Calculated properties

Cu4Hf3Si2(10-10) surface (P-62m, #189), 10.8-Å-thick slab | GGA-PBEsol | surface energy 2.47 J/m2